Calculated properties

CsKF2 in P4/mmm | HSE06@PBE | computed bandgap energy: 6.92 eV
ZrSiO4 in P2/c, at 3 GPa | PBE0@PBE | computed bandgap energy: 6.19 eV [experimental value: ZrSiO4 (phase not stated) at ambient pressure: band gap 6.5 eV]